First-principles data

Q: What does GGA-PBEsol give for Fe2CoNi (space group I4/mmm)?
A: The lattice parameter along the a axis is 3.553 Å, the c-axis length is 6.849 Å, the D_calc is 8.809 g cm⁻³ and the ⟨dNN⟩ is 2.467 Å.